HSE06 run on oxygen interstitial defect in amorphous In-Ga-Zn oxide of metal composition In:Ga:Zn = 5:1:6, at a site where it rests at charge 0 as a peroxide ion, with O bonded to Ga at 1.88 Å, In at 2.37 Å, and O bonded to Zn at 2.01 Å, Zn at 2.12 Å, In at 2.36 Å, Fermi level at the conduction band minimum, against ½O2 (remark: a learned potential made the glass; not checked against measurements, and a related check on crystals missed; one site in one model) finished: formation energy of the defect in the 0 charge state = 1.40 eV
r2SCAN+rVV10//rev-vdW-DF2 run on CHNH₂(ads) on Cu(111) (remark: the same calculation in rev-vdW-DF2 missed its lab check) finished: formation energy w.r.t. CH₄(g) + NH₃(g) + H₂(g) = 2.11 eV
rev-vdW-DF2 run on CH₃O adspecies on the Si termination of tetragonal WSi₂(112) (remark: this method missed its lab check) finished: formation energy w.r.t. CH₄(g) + H₂O(g) + H₂(g) = -0.39 eV
r2SCAN+rVV10//rev-vdW-DF2 run on atomic H adsorbed on Rh(111) precovered with 3.0 PF3 per nm², 1.01 nm² cell (remark: the same calculation in rev-vdW-DF2 missed its lab check on clean surfaces; the slab's lower magnetic state isn't used) finished: formation energy relative to H₂(g) = -0.63 eV, adsorption energy difference from the bare surface (positive if weaker) = 0.01 eV
r²SCAN run on Cl on O's site in amorphous In-Ga-Zn oxide (In:Ga:Zn = 3:2:1), at an O site originally bonded to Ga at 1.88 Å, Zn at 1.98 Å, In at 2.36 Å, In at 2.58 Å, Fermi level at the conduction band minimum, against ½Cl2 and ½O2 (remark: a learned potential made the glass; not checked against measurements; one site in one model) finished: formation energy of the defect in the +1 charge state = 1.07 eV
HISS run on chlorine incorporated in place of oxygen in an amorphous In-Ga-O network (In-to-Ga ratio of 1 to 2), on a threefold O site with Ga (1.84, 1.88 Å) and In (2.17 Å) neighbors in the defect-free host, Fermi energy at the conduction band edge, with respect to ½Cl₂ and ½O₂ (remark: a learned potential made the glass; not checked against measurements; one site in one model; includes a lasting rearrangement of the glass) finished: formation energy of the defect in the -1 charge state = 3.03 eV
HISS run on oxygen interstitial defect in amorphous In-Ga-Zn oxide of metal composition In:Ga:Zn = 4:1:1, at a site where it rests at charge 0 as a peroxide ion, with O bonded to Ga at 1.89 Å, In at 2.26 Å, and O bonded to Zn at 1.98 Å, In at 2.21 Å, Ga at 2.21 Å, Fermi level at the conduction band minimum, against ½O2 (remark: a learned potential made the glass; not checked against measurements, and a related check on crystals missed; a single hole may be bound too weakly; one site in one model; includes a lasting rearrangement of the glass) finished: formation energy of the defect in the -1 charge state = -0.63 eV
r²SCAN run on O-vacancy defect near the interface between GeO₂ and Ge(001), a-GeO₂, 2.5 Å from interface 2, 2-Ge-bonded site, E_F at Ge VBM, chemical potential from the O₂ molecule (remark: one site in one model; not checked against measurements) finished: formation energy, charge state +2 = 5.61 eV, formation energy, charge state 0 = 3.57 eV, formation energy, charge state -1 = 4.42 eV
DD-PBE0 run on fluorine incorporated in place of oxygen in an amorphous In-Ga-O network (In-to-Ga ratio of 2 to 1), E_F at CBM, vs. ½F₂ and ½O₂, original O-site coordination: 1 Ga (1.83 Å) + 2 In (2.03, 2.11 Å) (remark: a learned potential made the glass; not checked against measurements; one site in one model) finished: formation energy of the defect in the +1 charge state = -0.65 eV
optB88-vdW//rev-vdW-DF2 run on COH(ads) on hex. MoSi₂(101̄1) (Si-term.) (remark: the same calculation in rev-vdW-DF2 missed its lab check) finished: formation energy w.r.t. CH₄(g) + H₂O(g) + H₂(g) = 1.85 eV
HSE06 (relaxed in HSE06) run on N_O defect in a-In-Ga-Zn-O with a cation ratio of In:Ga:Zn = 2:1:1, averaged over sites, E_F = CBM, ½N₂ and ½O₂ references (remark: a learned potential made the glass; not checked against measurements, and a related check on crystals missed) finished: formation energy of the defect in the +1 charge state = 5.50 eV, formation energy of the defect in the 0 charge state = 4.77 eV, formation energy of the defect in the -1 charge state = 3.92 eV
rev-vdW-DF2 run on HCO on the Al/Sc-terminated (111) surface of Al₃Sc (remark: this method missed its lab check) finished: formation energy w.r.t. CH₄(g) + H₂O(g) + H₂(g) = 0.96 eV